First-principles data

Crystal; Space group; Case; Functional; Remark; Length of the most stretched K–O bond at 49% shear strain [Å]
KTaO3; Pm-3m; cubic perovskite structure, in shear on (001) along [110], other stresses relaxed; r2SCAN; past the first instability in r2SCAN; 3.511